Calculated properties

- the transition state in the aqueous cleavage of the Al-N bond of [Al(OH)3-NH2]⁻ (a cluster model of AlN in an alkali) by OH⁻, 3 further explicit waters, etchant at 1 mol/L, hydrolysis; at this point: Al-N breaks: B3LYP-D4/C-PCM (remark: continuum solvation is poor at so high a charge) Al-N distance (bond to the leaving group) 2.693 Å, magnitude of the imaginary frequency 116 cm-1